Calculated properties

Crystal & Space group & Case & Method & Remark & Result \\
\hline
zinc-blende ZnS & F-43m & vacancy of S next to a vacancy of Zn, charge 0, atom: Zn with 3 S at 2.24 to 2.27 Å, 2.9 Å from the defect & HSE06 ΔSCF on r2SCAN geometries & such values missed their lab check, which had only other elements & Zn 2p XPS chemical shift relative to the defect-free host 0.80 eV \\
β-Si$_{3}$N$_{4}$(0001) with NH$_{2}$ and NH coverages of 6.0 and 6.0 nm⁻² & - & etch step (*N)2SiF2 + PF5(g) → (*N)SiF3 + *N(PF4) (PF5 breaking the Si-N back bond; once the site has reacted with 1 HF; the site also has a dative bond to *NH2), supercell cross-section 1.50 nm² & r2SCAN+rVV10 & - & product Si-F bond length (new bond) 1.67 angstrom; product N-P bond length (new bond) 1.69 angstrom \\
C vacancy near the 4H-SiC/nitrided SiO$_{2}$ interface, polar faces & - & 6.4 Å into the 4H-SiC from interface 1, the Si face, (0001), of 4H-SiC against nitrided SiO2, at a site bonded to 4 Si & HSE & one site in one model & total spin moment in charge state -2 0.00 μB; shortest Si-Si distance across the vacancy in charge state -2 2.43 angstrom \\
aq. H$_{2}$O$_{2}$ oxidation of Ge(SiH$_{3}$)(OH)F-SiH$_{3}$ (Ge-Si bond, SiGe cluster model) & - & 3 additional explicit water molecules, 1 M etchant, stepwise oxidation & PBE0-D3(BJ)/SMD//B3LYP-D4 & this method missed its lab check & complexation free energy at 25 °C (reactant complex minus separated reactants) 14.9 kJ/mol; Gibbs energy at 25 °C of intermediate 1 (bond not yet cleaved) with respect to the infinitely separated reactants 61.4 kJ/mol; ΔG(separated reactants → intermediate 2) at 25 °C (bond cleavage with no replacement) 33.1 kJ/mol; Gibbs energy of the third transition state relative to the separated reactants (Ge-O forms, O-O breaks and 3 H transfers, 25 °C) 67.8 kJ/mol; ΔG$_{PC}$ relative to isolated reactants (T = 25 °C) -418.0 kJ/mol \\
gaseous borazine & - & - & binary-encounter-Bethe (BEB) theory on G0W0 levels//ωB97X-D3(BJ) & not checked against measurements & total electron-impact ionization cross section Q$_{ion}$(100 eV) 12.9 Å²; total electron-impact ionization cross section Q$_{ion}$(200 eV) 10.3 Å²; total electron-impact ionization cross section Q$_{ion}$(500 eV) 6.07 Å²; total electron-impact ionization cross section Q$_{ion}$(1000 eV) 3.69 Å² \\
RuTi & Pm$\bar{3}$m & Ge diffusion via vacancies, substitutional on the Ru site, paired with a Ru vacancy, chemical potentials limited by the elemental phases or spontaneous vacancy formation, competing compounds neglected & r²SCAN & this method missed its lab check; an upper bound; diffusion in real samples may be far faster & Q with thermal equilibrium vacancies (Ru-rich limit) 6.96 eV; Q with thermal equilibrium vacancies (Ti-rich limit) 5.26 eV \\
uncovered (0001) face of ruthenium & - & band of the up-and-down vibration of H bonded to three Ru (mixed with the in-plane vibration of H bonded to three Ru; one mode per cell) at the reacting site after the step BH3 → BH2* + H*, supercell cross-section 1.0 nm² & rev-vdW-DF2 & not checked against measurements; the product may have lower forms & I$_{IR}$ per cell (E ⊥ surface) 0.0 km/mol \\
Ni$_{2}$Si & Pnma & added Mn atom, occupying a Ni site after displacing its Ni atom & r²SCAN & - & QTAIM atomic charge q(Mn) 0.74 e; Mn magnetic moment 3.34 μB; relaxation volume ΔV$_{rel}$ 21.9 Å^3; shortest Mn-Si interatomic distance 2.45 angstrom; shortest Mn-Ni interatomic distance 2.59 angstrom \\
c-In$_{2}$O$_{3}$ & - & Zn–Si defect pair (Zn$_{\mathrm{In}}$–Si$_{\mathrm{In}}$), charge +1, spin 1/2, on the In site with 6 O at a mean 2.19 Å and the In site with 6 O at a mean 2.19 Å, about C1 symmetry, nucleus: Si with 4 O at 1.65 to 1.68 Å, part of the defect, 2.63 Å from the atom with the most spin & HSE & a lower, rearranged state exists; the isotropic part lacks core polarization & isotropic hyperfine constant a(²⁹Si) 16.6 MHz; anisotropic ²⁹Si hyperfine constant b (A∥ = a + 2b) -0.53 MHz \\
monoclinic ZrO$_{2}$ & - & Fe at the Zr position (Fe$_{\mathrm{Zr}}$), net spin moment: 5 μB for charge -1, 4 μB for charge -2 & HISS + one-dimensional multiphonon theory with HSE06 coupling & the carrier changes its orbital on the way; from an extrapolated curve; such values missed their lab check badly, and real capture can be far faster & direct multiphonon electron capture cross-section at room temperature, charge state -1 3e-22 cm² \\
Si2N2O & Cmc21 & O on N's site, net spin 1 μB at charge -2 and 0 μB at charge -3 & HSE & one charge is never the lowest (negative U) & mass-weighted displacement ΔQ between charge states -2 and -3 4.85 amu^½ Å; max. atomic displacement, -2/-3 0.71 angstrom \\
single Y adatom on the Cu(111) surface & - & - & transition-state theory on RPBE with r2SCAN+rVV10's prefactor & the same calculation in r2SCAN+rVV10 missed its lab check on barriers; only a scale, as the barrier is under 3 kT & per-path rate constant for hopping in the lowest-barrier direction at 25 °C 8.5e+11 s⁻¹; per-path rate constant for hopping in the lowest-barrier direction at 100 °C 9.4e+11 s⁻¹; per-path rate constant for hopping in the lowest-barrier direction at 250 °C 1.1e+12 s⁻¹; per-path rate constant for hopping in the lowest-barrier direction at 400 °C 1.1e+12 s⁻¹ \\